First-principles data

At the rev-vdW-DF2 level, PF₃ adsorbed on Ni/Si-terminated NiSi(111) (surface cell area 1.16 nm²) shows a WF at 3.5 per nm² of 5.28 eV, an adsorbate Bader charge, averaged over the adlayer, at 3.5 adsorbates/nm² of -0.09 e, a WF at 4.3 per nm² of 5.11 eV, an adsorbate Bader charge, averaged over the adlayer, at 4.3 adsorbates/nm² of -0.11 e, a WF at 5.2 per nm² of 4.66 eV and an adsorbate Bader charge, averaged over the adlayer, at 5.2 adsorbates/nm² of -0.10 e.
At the ωB97M-V//ωB97X-D3(BJ) level, the gas-phase dissociation SiCl(NMe2)⁻ → Si(NMe2) + Cl⁻ (remark: not checked against measurements) shows an E_diss at 0 K of 1.16 eV.
At the r²SCAN with semicore states level, an In atom (bonded to 6 O at 2.11 to 2.28 Å) in am-InGaZnO₄ (pristine, quenched model 5) (remark: such values missed their lab check, which had only other elements; a learned potential made the glass) shows a ¹¹⁵In NMR quadrupolar coupling parameter C_Q of -145 MHz.
At the r²SCAN-D4//ωB97X-D3(BJ) level, the gas-phase dissociative electron attachment e⁻ + i-C3F7 → CF3CCF3 + F⁻ (parent molecule: heptafluoroisopropyl radical) (remark: not checked against measurements) shows a thermodynamic threshold energy at 0 K of 1.78 eV.
At the ωB97M-V//PBE0-D3(BJ) level, the gas-phase reaction P(NHMe)3 → PH(NHMe)2 + HN=CH2 (remark: not checked against measurements) shows a one-step enthalpic barrier at 298 K of 281.1 kJ mol⁻¹, a Gibbs free energy of activation at 298 K and 1 bar (one step) of 283 kJ mol⁻¹, a Gibbs free energy of activation at 500 K and 1 bar (one step) of 284 kJ mol⁻¹ and a Gibbs free energy of activation at 700 K and 1 bar (one step) of 285 kJ mol⁻¹.
According to r²SCAN-D4//ωB97X-D3(BJ), the electron-impact fragmentation of AlF₂Br gas into the cation AlF₂⁺ and the atomic anion Br⁻ (remark: not checked against measurements) has a thermodynamic threshold energy at 0 K of 9.70 eV.
At the r²SCAN-D4//ωB97X-D3(BJ) level, the gas-phase dissociation BCl3(OMe2) → BCl3 + Me2O (remark: not checked against measurements) shows a D_0 of 0.46 eV.
At the scalar-relativistic MP2 level, an isolated Br⁰–Ta⁰ atom pair (lowest state identified, spin-unrestricted SCF) (remark: unlike r2SCAN's) shows a number of excess majority-spin electrons at a distance of 1.3 Å of 2, a number of excess majority-spin electrons at a distance of 1.4 Å of 2, a number of excess majority-spin electrons at a distance of 1.5 Å of 2 and a number of excess majority-spin electrons at a distance of 1.6 Å of 2.